Simulation summary

Calculations on the (10-10) surface of Ti6BP2 [P-62m] (16.9 Å film) with BLYP yield a DOS near E_F (about ±0.2 eV) of 0.824 states/eV per atom.
Calculations on Y₄SiSe₃ [I4/mmm] with MACE-MPA-0 (machine-learned potential) yield a Voigt–Reuss–Hill shear modulus of 45.86 GPa, a modulus of elasticity (Hill average) of 113.5 GPa, an elastic tensor component C11 of 189.9 GPa, an elastic tensor component C12 of 20.88 GPa, an elastic tensor component C13 of 20.56 GPa and an elastic tensor component C33 of 150.1 GPa.
With DFT (PBEsol), we obtain for TlMnVCl₆ [P312] a formation energy of -1.15 eV atom⁻¹.
With r2SCAN+D3(BJ), we obtain for a two-dimensional structure of Hf₂SnSe₆ [P-31m] (2 ML) an energy of cleavage of 0.32 J/m2.
Calculations on a two-dimensional structure of MgBi₂Te₄ [R-3m] (1-layer-thick film) with GAM (remark: doubtful: it includes the strain energy of another functional's geometry) yield a formation energy of -0.15 eV atom⁻¹.
With DFT (r2SCAN), we obtain for the point defect As_Ge in Co₆SiGe₂ [P-62m] (1/6 substitution) a cell parameter a of 6.598 Å, a c lattice constant of 2.708 Å, an avg. dopant–NN distance (11 neighbors) of 2.500 Å and a per-atom volume change ΔV/V_0 of -0.146 %.
Calculations on the (100) surface of CaRuCoSi2 [I-4m2] (8.0 Å film) with PBEsol+DMFT yield a largest paramagnetic-state d-shell local moment at long times of 0.497 μB, a highest instantaneous on-site magnetic moment of the d electrons of 1.399 μB and a mass enhancement m*/m of 1.409.
With DFT (r2SCAN), we obtain for the (11-20) face of Sr₂MgZn [R3m] (d_slab = 9.5 Å) a mean NN distance of 3.001 Å, a distance between the top and bottom atomic planes of the slab of 7.468 Å and a minimum interatomic distance of 2.662 Å.